First-principles data

Task: estimate the LDA result for Rb₂Li₂Cd₂Se₃S [C2, no. 5] (remark: doubtful: it includes the strain energy of another functional's geometry).
Answer: ΔE_mix vs. I4̄m2 RbLiCdS₂ and I4̄m2 RbLiCdSe₂ 2.628 meV atom⁻¹